DFT results

W in Im-3m (under a constant hydrostatic tension of 2 GPa, in tension along [111], other stresses relaxed, stress and strain counted from the hydrostatic state) was studied in r2SCAN, where its bond length d of the most stretched W–W pair at a tensile strain of 0% equals 2.748 Å, its bond length d of the most stretched W–W pair at a tensile strain of 1% equals 2.776 Å, its bond length d of the most stretched W–W pair at a tensile strain of 2.5% equals 2.817 Å, its bond length d of the most stretched W–W pair at a tensile strain of 5% equals 2.886 Å, its bond length d of the most stretched W–W pair at a tensile strain of 7.5% equals 2.954 Å and its bond length d of the most stretched W–W pair at a tensile strain of 10% equals 3.023 Å.

Within r2SCAN, an O atom (bonded to 1 In and 2 Ga; to 2 In and 2 Ga without the defect; 2.71 Å from the defect) at an O vacancy holding one H (charge -1; as H on metal; the missing O was bonded to 2 In and 2 Ga; nearest metals Ga at 2.1 Å, In at 2.4 Å, Ga at 2.4 Å, In at 2.8 Å and In at 3.2 Å) in a-InGaZnO4 model prepared by cooling at 270 K/ps (remark: not checked against measurements; a learned potential made the glass; it may ionize in a larger cell; metals trap two of the electrons, and in HSE06 such forms are almost never as stable as charge +1; includes a lasting rearrangement of the glass; without the cell's charged background, about 0.2 eV higher per unit of positive charge; with the core hole its sign may differ) is found to have an initial-state contribution to the O 1s binding energy shift from the average over O atoms in the defect-free film of -0.48 eV and an O 1s BE shift (initial state only, same atom, defective minus pristine) of -0.62 eV.

Within r2SCAN on r2SCAN+rVV10 geometries, a surface Al atom (bonded to 6 Ru and Al, and to N and Si of the adsorbate; 0.2 Å above the adsorbate-free surface's top heavy atom) beside reacted SiH3(NEt2) (split into C4H11NSi (on Al and Ru) and 2 × H (on Ru)) on clean (110) surface of RuAl (surface coverage 1.00 nm⁻²) (remark: other products may be lower) is found to have an Al Bader charge (ground state) of 1.92 e and a Bader charge of Al with the core hole (hole charge included) of 0.63 e.

an isolated Zn⁰–Pd⁰ atom pair (lowest-energy electronic solution found, interaction potential in units of the bare nucleus–nucleus Coulomb energy) was studied in scalar-relativistic r2SCAN (remark: not checked against measurements), where its screening function χ at an internuclear separation of 0.7 Å equals 0.0217, its screening function χ at an internuclear separation of 0.8 Å equals 0.0149, its screening function χ at an internuclear separation of 0.9 Å equals 0.0104, its screening function χ at an internuclear separation of 1 Å equals 0.00733, its screening function χ at an internuclear separation of 1.1 Å equals 0.00512 and its screening function χ at an internuclear separation of 1.2 Å equals 0.00352.